DFT results

Task: estimate the HSE result for O interstitial near the interface of SiO2 on the (0001) and (000-1) faces of 4H-SiC, model 3 (5.6 Å from interface 1 into the 4H-SiC, Si-face (0001) 4H-SiC in contact with SiO2, 1×C + 2×Si bonds for Q = +2, 4×Si bonds for Q = -2) (remark: one site in one model; its depth differs with its charge; this method missed its lab check).
Answer: effective U for charge state +1 0.53 eV